Simulation summary

monoclinic Ag2CuFr3As2 [C2/m]; PET-MAD-S 1.6 (machine-learned potential); cell volume per atom 33.7 Å^3/atom